- reaction Al(CH3CH(CH2)CH3)(acac)* → Al(acac)* + CH3CH(CH2)CH3* on Al/Cu-terminated η2-CuAl(001) (axes b < c < a), acac: acetylacetonate: rev-vdW-DF2 (remark: the barrier may be too low, as DFT didn't follow the whole path; a much lower path may exist) Al–C distance in the transition state, breaking bond 2.86 Å, magnitude of the imaginary frequency at the transition state in the rigid-slab approximation 50 cm-1, total net Bader charge of the adsorbed species in the TS geometry -0.79 e, change in forward activation energy on including zero-point energy -0.04 eV
- formation of surface-bound Al(CH3CH(CH2)CH3) and CH3CH(CH2)CH3 fragments from adsorbed Al(CH3CH(CH2)CH3)2 on the (110) face of RuAl terminated by aluminum and ruthenium: rev-vdW-DF2 Al–C distance in the transition state, breaking bond 2.50 Å, magnitude of the imaginary frequency at the transition state in the rigid-slab approximation 53 cm-1, total net Bader charge of the adsorbed species in the TS geometry 0.70 e, change in forward activation energy on including zero-point energy 0.01 eV
- reaction Al(C2H5)3* → Al(C2H5)2* + C2H5* on Al/Rh-terminated RhAl(110) precovered with 9.9 F per nm², surface cell area 1.01 nm²: rev-vdW-DF2 (remark: the layer has a lower arrangement that the search missed; the surface itself rearranges; counts from the reactant's rearranged layer; the top may be too high, as its layer is in a higher form than the reactant's; the search may have missed a lower arrangement of the layer; may include a further rebuilding of the surface) Al–C distance in the transition state, breaking bond 3.14 Å, magnitude of the imaginary frequency at the transition state in the rigid-slab approximation 48 cm-1, total net Bader charge of the adsorbed species in the TS geometry 0.89 e, change in forward activation energy on including zero-point energy 0.01 eV